1. calcium titanate (CaTiO3) (space group Pm-3m): DFT (PBE) (remark: without LO-TO splitting) highest optical phonon frequency at Γ 560 1/cm